Simulation summary

Al1 Cd1 Na1 S1 Se3 Zn1 in P1 by DFT-r2SCAN -> ΔHf -1.03 eV/atom
Hg1 Mg1 Pb1 Sn1 Te4 in P2/m by optB88-vdW (remark: doubtful: it includes the strain energy of another functional's geometry) -> ΔHf -0.37 eV/atom
Li1 P1 Rh1 Y1 in F-43m by vdW-DF -> ΔHf -0.77 eV/atom
Ba2 La1 O6 Ta1 in R-3 by vdW-DF2 -> ΔHf -3.52 eV/atom
LiAg2Si in Fm-3m by PET-OMat-S (machine-learned potential) -> ΔHf -0.13 eV/atom
Mg1 Sb2 Sr2 in Cmc2₁ by DFT-PBEsol -> ΔHf -0.94 eV/atom
Mn1 Ni3 S4 in P-43m by BEEF-vdW -> ΔHf -0.53 eV/atom
O2 Sr1 in Immm by mBEEF -> ΔHf -2.19 eV/atom; vs experiment: O2 Sr1 (I4/mmm): formation enthalpy = -156.4 kcal/mol (single crystal, 298 K)
Mg2Zn3O5 in Imm2 by DFT (LDA) -> ΔHf -2.07 eV/atom
Ca4 Cs2 K1 Rb1 Sb4 in I4mm by SCAN (remark: doubtful: it includes the strain energy of another functional's geometry) -> ΔHf -0.92 eV/atom
Ag1 Au1 Zn4 Zr6 in I4/mmm by SevenNet-l3i5 (machine-learned potential) (remark: doubtful: it relaxed to a cell whose proportions differ from the given one's by over 8%) -> ΔHf -0.27 eV/atom
Bi1 Br3 Sr3 in Pm-3m by SG4 -> ΔHf -1.70 eV/atom
Br2 Cl1 I3 Rb2 Zr1 in Cm by DFT-HSE06 -> ΔHf -1.70 eV/atom
Ba1 Mg4 Pb2 Si1 in P4/mmm by DFT-r2SCAN -> ΔHf -0.34 eV/atom
S3 Se3 Sn1 Ti2 in P3m1 by DFT (LDA) (remark: doubtful: it includes the strain energy of another functional's geometry) -> ΔHf -0.97 eV/atom
Se2 Te2 Ti1 W1 in P3m1 by DFT (LDA) (remark: doubtful: it includes the strain energy of another functional's geometry) -> ΔHf -0.53 eV/atom
B1 Co2 Si1 Zr1 in I4mm by r²SCAN+rVV10 -> ΔHf -0.68 eV/atom
S2 Se4 Sn2 V1 in P3m1 by rVV10 -> ΔHf -0.43 eV/atom
La1 Pd1 Rh1 Ti2 in I4mm by DFT-r2SCAN -> ΔHf -0.59 eV/atom
Hf1 Mg1 O6 Sc2 in R3 by BLYP -> ΔHf -3.55 eV/atom
Ba2 Ca1 Mg1 Se4 in P2/m by r²SCAN+D3(BJ) -> ΔHf -2.07 eV/atom
Pb4 S1 Se3 in R3m by DFT-r2SCAN -> ΔHf -0.49 eV/atom
Ag1 Au2 Cu1 In2 in P-4m2 by r²SCAN-L -> ΔHf -0.04 eV/atom
Al8P5Sb3 in Pm by PET-OMAD-S (machine-learned potential) -> ΔHf -0.35 eV/atom
H6 K1 Ru1 Y1 in F-43m by RPA@r²SCAN -> ΔHf -0.41 eV/atom
Cd1 Mg1 O2 in R3m by RPA@r²SCAN -> ΔHf -2.01 eV/atom
Ca1 Cl8 Sr1 Zn2 in I-4 by DFT-r2SCAN -> ΔHf -2.08 eV/atom
C11b Cr₂Al by DFT-HSE06 -> ΔHf 0.54 eV/atom; vs experiment: formation enthalpy = -32.7 kJ/mol (C11)
Ge2 Mo1 Nb1 Si2 in Amm2 by rev-vdW-DF2 -> ΔHf -0.23 eV/atom
O4 S1 Sb4 Se1 in Pm by DFT (LDA) -> ΔHf -1.08 eV/atom
Sn3ZrS7Te in P3m1 by r²SCAN+D3(BJ) -> ΔHf -0.81 eV/atom
Ag1 Cu1 Sc1 in I4mm by BEEF-vdW -> ΔHf -0.23 eV/atom